* L12 ZrAl3 (Pm-3m): DFT-r2SCAN e-ph coupling constant 0.404, 300 K electron mean free path 10.13 nm